Calculations on brannerite-type V2MgO6 with DFT (r2SCAN) yield a formation energy of -2.66 eV/atom. In experiments on it, the formation enthalpy is -526.19 kcal/mol, or -2.5353 eV/atom (298 K). With DFT (r2SCAN), we obtain for a (110)-oriented cubic BeRh surface in Pm-3m, cubic a surface energy of 2.43 J/m2. With hybrid DFT (HSE06), we obtain for cubic Mg2GeO4 in Fd-3m, cubic (temperature: 300) a lattice thermal conductivity along c at 300 K by the Boltzmann equation in HSE06 of 31.18 W/(m K). With DFT (r2SCAN), we obtain for the (010) surface of MnFe6Sn in Cmmm a work function of 4.16 eV. Calculations on the (101) surface of NaTlS3 in Cmc21 with r²SCAN+rVV10 yield a surface energy of 0.29 J/m2. Calculations on cubic In2HgO4 in Fd-3m, cubic with an optimally tuned hybrid with spin-orbit coupling yield a computed band gap of 1.75 eV. Calculations on orthorhombic Ti2Li4O5 in Cmmm, orthorhombic with r²SCAN+DMFT at 600 K with no U on the anions yield a weight of the conductivity under 0.5 eV by DMFT, as a share of the bands' of 78 %, a daylight transmittance of a 10 nm film by DMFT of 92 %, a solar absorptance of a metal's flat surface by DMFT of 59 %, an absorption coefficient at 633 nm by DMFT of 15.3 per μm, a reflectance at 633 nm by DMFT of 26 % and a paramagnet's gap in DMFT's optics of 0.0 eV. Calculations on rhombohedral ZnRh3Sr2 in R-3m, rhombohedral with DFT (r2SCAN) yield a density of 7.97 g/cm³, an energy above competing phases of -2 meV/atom, a cohesive energy of 3.91 eV/atom and a states at Fermi level of 0.54 per eV per atom. With Boltzmann equation in r²SCAN, with Hf's mass set to 91.2, we obtain for zircon-type HfSiO4 (temperature: 300, mass of: Hf, mass: 91.2) a share of the lattice thermal conductivity that is tunnelling between modes at 300 K by the Boltzmann equation in r2SCAN, with one element's mass changed of 1.67 %, a share of the heat-carrying phonons' scattering that is by four-phonon collisions at 300 K by the Boltzmann equation in r2SCAN, with one element's mass changed of 3.4 %, a free path beyond which half of the heat is carried at 300 K by the Boltzmann equation in r2SCAN, with one element's mass changed of 59.4 nm, a lattice thermal conductivity along a at 300 K by the Boltzmann equation in r2SCAN, with one element's mass changed of 21.92 W/(m K), a lattice thermal conductivity along b at 300 K by the Boltzmann equation in r2SCAN, with one element's mass changed of 21.92 W/(m K) and a lattice thermal conductivity along c at 300 K by the Boltzmann equation in r2SCAN, with one element's mass changed of 25.45 W/(m K). With DFT (r2SCAN), we obtain for L12 Pt3Sc a ratio of the second-greatest to the greatest of the three principal plasma energies of 1, a share of sunlight that a flat surface absorbs of 43 %, a transmittance of daylight through a film 10 nm thick of 11 %, a plasmonic quality −ε1/ε2 at 633 nm of 0.00, a reflectance at 633 nm of 53 % and a contrast of the reflectance between polarisations at 633 nm of 0 points. With TASK, we obtain for wurtzite-kesterite ZnCu2SiS4 a computed band gap of 2.86 eV. In the lab, ZnCu2SiS4 (wurtz-stannite, Pmn21) shows a band gap of 2.97 eV (300 K, indirect). Calculations on trigonal Al6Ta10B in P-31m, trigonal with DFT (r2SCAN) yield a shear modulus of 104 GPa and a Young's modulus of 263 GPa. Calculations on hexagonal Ru7B3 in P63mc, hexagonal with anisotropic Eliashberg theory in r²SCAN yield a superconducting temperature by anisotropic Eliashberg theory in r2SCAN of 11.9 K. As measured, it has a superconducting temperature of 2.58 K. With DFT (r2SCAN), we obtain for rhombohedral IrNiSr3O6 in R-3c, rhombohedral a computed band gap of 0.34 eV. With DFT (r2SCAN), we obtain for a (100)-oriented cubic Al3Hf3C surface in Fd-3m, cubic a surface energy of 2.09 J/m2. Calculations on CaLu2O4 in Cmcm (gap: own, wavelength: 589, thickness: 500) with DFT (r2SCAN) yield a computed Kane energy of the transition across the least direct gap of 0.00 eV.